Q: What does PBEsol (partly with r2SCAN force constants) + T-matrix and Boltzmann transport give for a molybdenum interstitial (Mo_i) in 4H-CSi (4H phase, neutral defects at a density of 1×10^20 cm^-3) (remark: the same calculation in r2SCAN missed its lab check; from a small supercell, whose images affect the defect strongly; the force constants are rough)?
A: The average defect scattering rate of 2 THz phonons from the force-constant difference alone is 0.15 ns⁻¹, the average defect scattering rate of 3 THz phonons from the force-constant difference alone is 0.81 ns⁻¹, the average defect scattering rate of 4 THz phonons from the force-constant difference alone is 3.0 ns⁻¹, the average defect scattering rate of 6 THz phonons from the force-constant difference alone is 53 ns⁻¹, the average defect scattering rate of 8 THz phonons from the force-constant difference alone is 150 ns⁻¹ and the average defect scattering rate of 12 THz phonons from the force-constant difference alone is 180 ns⁻¹.